| formula | system | theory | remark | energy of segregation from the most favorable bulk Ru site (negative for exothermic segregation) [eV] |
|---|---|---|---|---|
| C atom in an interstitial site of the asymmetric 70° (10 -6 -4 1)/(8 -6 -2 -9) GB in hcp Ru | stability rank 49 (of 94 sites, from the most stable down) by ML interatomic potential, 0.99 solute atoms per nm² of area | GGA-PBEsol | not checked against measurements | -0.42 |